Calculated properties

The reaction ZrCp(NMe2)3 → Zr(NMe2)3* + C5H5* (ZrCp(NMe2)3 = (cyclopentadienyl)tris(dimethylamido)zirconium) on clean TiN(100) (surface cell area 1.16 nm², p = 10 Pa) was studied in transition-state theory on r2SCAN+rVV10 (remark: this method missed its lab check on sticking probabilities; crowded by its periodic images; from a constrained structure, not a true saddle; the product can fall back, so it assumes a further step that takes 1 s; with estimated vibrations), where its lg(r_net / s⁻¹) per site, competing pathways excluded, T = 150 °C equals -1.9, its lg(r_net / s⁻¹) per site, competing pathways excluded, T = 250 °C equals -1.0, its lg(r_net / s⁻¹) per site, competing pathways excluded, T = 350 °C equals -1.3 and its lg(r_net / s⁻¹) per site, competing pathways excluded, T = 450 °C equals -3.5.
The reaction Al(iBu)3 → C12H26Al* + H* (by C-H scission; Al(iBu)3 = triisobutylaluminium) at a full inhibitor layer of aniline (bound by aniline → C6H6N* + ½ H2; 2.7 per nm²) on bare (110) face of tungsten (surface cell area 1.48 nm², p = 10 Pa) was studied in transition-state theory on rev-vdW-DF2//r2SCAN+rVV10 (remark: not checked against measurements; assumes that the H is carried off; with estimated vibrations), where its lg(r_net / s⁻¹) per site, competing pathways excluded, T = 150 °C equals -8.3, its lg(r_net / s⁻¹) per site, competing pathways excluded, T = 250 °C equals -7.5 and its lg(r_net / s⁻¹) per site, competing pathways excluded, T = 350 °C equals -6.8.
The reaction [C8H17O3P]H* + Hf(NMe2)4 → [C8H17O3P]Hf(NMe2)3* + HNMe2 (Hf(NMe2)4 = tetrakis(dimethylamido)hafnium) at a full inhibitor layer of octylphosphonic acid (bound by OctPO3H2 + OH* → PC8H17O3* + H* + H2O; 5.0 per nm²) on a-HfO2 with a surface OH coverage of 6.7 per nm² (surface cell area 1.19 nm², p = 10 Pa) was studied in transition-state theory on rev-vdW-DF2//r2SCAN+rVV10 (remark: not checked against measurements; from a constrained structure, not a true saddle; one patch of a glass that a learned potential made; the final products' energy is unknown; the reference layer relaxed to a lower form; with estimated vibrations), where its lg(r_net / s⁻¹) per site, competing pathways excluded, T = 150 °C equals -94.1, its lg(r_net / s⁻¹) per site, competing pathways excluded, T = 250 °C equals -77.6 and its lg(r_net / s⁻¹) per site, competing pathways excluded, T = 350 °C equals -66.4.
The reaction O-H* + HfCl4 → O-HfCl3* + HCl at a full inhibitor layer of bis(dimethylamino)dimethylsilane (bound by SiMe2(NMe2)2 + H* → SiC4H12N* + C2H7N; 2.1 per nm²) on a-SiO2 with a surface OH coverage of 4.1 per nm² (surface cell area 1.45 nm², p = 10 Pa) was studied in transition-state theory on rev-vdW-DF2//r2SCAN+rVV10 (remark: not checked against measurements; from a constrained structure, not a true saddle; one patch of a glass that a learned potential made; the slab has a lower form; the top may be a constrained point on the way into the layer; with estimated vibrations), where its lg(r_net / s⁻¹) per site, competing pathways excluded, T = 350 °C equals 1.8.
The reaction Ru(EtCp)2 → C14H17Ru* + H* (by C-H scission; Ru(EtCp)2 = bis(ethylcyclopentadienyl)ruthenium) at a full inhibitor layer of butanoic acid (bound by nPrCOOH → C4H7O2* + ½ H2; 6.1 per nm²) on bare (111) face of copper (surface cell area 1.48 nm², p = 10 Pa) was studied in transition-state theory on rev-vdW-DF2//r2SCAN+rVV10 (remark: not checked against measurements; a surface atom is drawn up, over an unknown barrier; from a constrained structure, not a true saddle; the final products' energy is unknown; with estimated vibrations), where its lg(r_net / s⁻¹) per site, competing pathways excluded, T = 150 °C equals -42.8, its lg(r_net / s⁻¹) per site, competing pathways excluded, T = 250 °C equals -34.7 and its lg(r_net / s⁻¹) per site, competing pathways excluded, T = 350 °C equals -29.2.
The reaction MoCl5 → MoCl4* + Cl* at a full inhibitor layer of aniline (bound by aniline → C6H6N* + ½ H2; 4.0 per nm²) on Ru(0001) surface covered by a quarter monolayer of oxygen on hcp sites in a (2×2) pattern (surface cell area 1.76 nm², p = 10 Pa) was studied in transition-state theory on r2SCAN+rVV10 (remark: not checked against measurements; each molecule is taken to wait as the bound ion; from a constrained structure, not a true saddle; the adsorbed precursor is ionized, so this holds only at about one per cell; the product can fall back, so it assumes a further step that takes 1 s; the top may be a constrained point on the way into the layer; with estimated vibrations), where its lg(r_net / s⁻¹) per site, competing pathways excluded, T = 250 °C equals -3.7, its lg(r_net / s⁻¹) per site, competing pathways excluded, T = 400 °C equals -4.5 and its lg(r_net / s⁻¹) per site, competing pathways excluded, T = 550 °C equals -6.2.